Hf2Si2PI (P4mm, #99), -2% uniaxial deformation along [001] by GGA-PBEsol → unit cell dimension a 3.574 Å, lattice parameter c 8.676 Å, ρ 8.555 g cm⁻³, avg. NN distance rNN 2.662 Å, shortest P–neighbor distance in the first coordination shell 2.656 Å, distance from phosphorus to the furthest atom in its first coordination sphere 2.656 Å
SnGe (P63/mmc) by r²SCAN → total density of states (TDOS) at EF 0.499 states/eV per atom
ZnSiN2 (P21/c, #14) by GGA-PBE (remark: doubtful) → heat of formation -0.69 eV/atom
TaNbN (Cm, #8), +1.6% uniaxial deformation along [100] by r²SCAN → atomic volume 13.5 Å3/atom
PbSi9 (R3m, #160) by PET-OMat-S (machine-learned potential) → atomic volume 22.1 Å3/atom
KNaAl2Te4 (I422) by GGA-PBEsol → heat of formation -0.70 eV/atom
M'-LuTaO4 (P2/c, #13), under 5 GPa pressure by SevenNet-l3i5 (machine-learned potential) → H − H(P-4m2) -165.8 meV/atom
CdGeP2 (R3m, #160), (0001) biaxial strain, ε∥ = +3%, ε⊥ = 0 by DFT-LDA (remark: doubtful) → average Fermi velocity 3.526 10⁵ m/s